DFT results

At the mBEEF level, neutral antisite Se on the Sn sublattice (site 4 of 4) in ordered SnS1.5Se0.25Te0.25 (P3m1) (supercell of 36 atoms) shows a density of states N(E) averaged over approximately E_F ± 0.4 eV of 0.165 states/eV per atom. According to AM05, Hf3Zr3FeSe2 (P31m) has a density of states N(E) averaged over approximately E_F ± 0.4 eV of 0.726 states/eV per atom. At the optB88-vdW level, In-site Sn in Pd2InSb (P-6m2) (substituted fraction x = 1/8) shows a density of states N(E) averaged over approximately E_F ± 0.4 eV of 0.492 states/eV per atom. At the r²SCAN level, Mn-site Ti in ScMnPd6 (P4/mmm) (substituted fraction x = 1/4) shows a density of states N(E) averaged over approximately E_F ± 0.4 eV of 0.710 states/eV per atom, a spin polarisation of the electronic states near the Fermi level of -2.77 %, a total spin magnetic moment of the cell of 13.84 μB and a largest single-site spin moment (m_max) of 4.201 μB. According to r²SCAN, Pd-site Pb in pyrite-type PdSe2 (substituted fraction x = 1/8) has a density of states N(E) averaged over approximately E_F ± 0.4 eV of 0.533 states/eV per atom. According to r²SCAN, N-site C (site 1 of 3) in VW5N6 (P-6m2) (substituted fraction x = 1/24) has a density of states N(E) averaged over approximately E_F ± 0.4 eV of 0.469 states/eV per atom. At the PBEsol level, Pt8Cu3Ag (P-4m2) (remark: doubtful) shows a density of states N(E) averaged over approximately E_F ± 0.4 eV of 0.440 states/eV per atom. At the PBEsol level, In-site Cd in InVSe2 (P-6m2) (substituted fraction x = 1/9) shows a density of states N(E) averaged over approximately E_F ± 0.4 eV of 0.522 states/eV per atom.